## Nb1 Ni4 (space group Imma), (103)-oriented surface, no spin
r²SCAN results
WF: 4.61 eV

## CaPd4P3 (space group P4/mmm), (102) surface
r²SCAN results
WF: 4.09 eV

## N2 Sc1 Ti2 (space group P-3m1), (01-12)-oriented surface
r2SCAN+rVV10 results
WF: 3.17 eV

## As1 Pd1 Zr1 (space group Pmmn), (130)-oriented surface
r²SCAN results
WF: 3.32 eV

## Al2 Co1 Y1 (space group Cmcm), (010)-oriented surface, no spin
r2SCAN+rVV10 results
WF: 2.74 eV

## PrRhSi2 (space group Cmcm), (101) surface
r²SCAN results
WF: 4.08 eV

## N5 Sc4 Zr1 (space group I4/mmm), (112)-oriented surface
r²SCAN results
WF: 2.34 eV

## Co1 Ni7 Si8 (space group P-1), (01-2)-oriented surface, no spin
PBEsol results
WF: 4.66 eV

## B6 Ni21 Ti2 (space group Fm-3m), (111)-oriented surface, no spin
r²SCAN results
WF: 4.93 eV

## Ge5 Te6 (space group R-3m), (0001)-oriented surface
r2SCAN+rVV10 results
WF: 4.95 eV

## V (space group Im-3m), (321) surface
r²SCAN results
WF: 4.21 eV
measured: V (Im-3m): work function = 4.28 eV

## Mg1 Ru2 Sb1 (space group Fm-3m), (331)-oriented surface
PBEsol results
WF: 4.23 eV

## V32N3 (space group P2/m), (203) surface
r²SCAN results
WF: 3.74 eV

## Ge1 Sc2 (space group Pnma), (210)-oriented surface
r2SCAN+rVV10 results
WF: 3.75 eV

## δ′-niobium mononitride, (20-21)-oriented surface
r²SCAN results
WF: 3.67 eV
measured: NbN (phase not stated): work function = 3.92 eV

## B2 RhZn, (211)-oriented surface
r²SCAN results
WF: 4.60 eV

## ω-zirconium, (11-22)-oriented surface
r²SCAN results
WF: 3.66 eV
measured: Zr (phase not stated): work function = 4.13 eV (Richardson constant, A0 = 330 A/cm2K2, thermionic emission)

## Al2 Ga2 Mn3 (space group C2/m), (20-3)-oriented surface
r²SCAN results
WF: 4.41 eV

## Cr2 W1 (space group Fd-3m), (210)-oriented surface, no spin
r²SCAN results
WF: 4.31 eV

## Pd1 Si1 Ti1 (space group Pnma), (210)-oriented surface
r²SCAN results
WF: 4.57 eV

## Sn1 Te5 (space group P-3m1), (01-12)-oriented surface
r2SCAN+rVV10 results
WF: 4.90 eV

## Cu7Au5 (space group C2/m), (31-3) surface
r²SCAN results
WF: 4.94 eV

## In5 Ru2 Zr4 (space group P2/m), (001)-oriented surface
r²SCAN results
WF: 4.04 eV

## ScPd5Sn (space group P4/mmm), (001) surface
r²SCAN results
WF: 4.68 eV

## Ti4GeC3 (space group P63/mmc), (10-12) surface
r²SCAN results
WF: 3.53 eV

## Ni2Si (dinickel silicide) (space group I4/mmm), (114)-oriented surface, no spin
r²SCAN results
WF: 4.94 eV
measured: Ni2Si (Pnma): work function = 4.94 eV

## Se4 Sn3 (space group R-3m), (0001)-oriented surface
r²SCAN results
WF: 5.29 eV

## YNiSn (space group Pnma), (201) surface, no spin
r²SCAN results
WF: 3.54 eV

## C11b tungsten silicide, (110)-oriented surface
r²SCAN results
WF: 4.24 eV
measured: WSi2 (I4/mmm): work function = 4.62 eV

## Ti4TaGe3 (space group I4/mcm), (111) surface
r²SCAN results
WF: 4.24 eV

## Mg2 P3 Rh3 (space group Immm), (116)-oriented surface
r²SCAN results
WF: 4.58 eV

## Mo1 Te1 (space group P63/m), (10-10)-oriented surface
PBEsol results
WF: 4.89 eV